Task: estimate the r2SCAN+rVV10 result for Cs4K2SbAs in P-6m2.
Answer: ΔE_hull 13 meV per atom, cohesive energy 1.87 eV/atom, D_calc 3.63 g cm⁻³ and formation energy per atom including spin-orbit coupling -0.522 eV/atom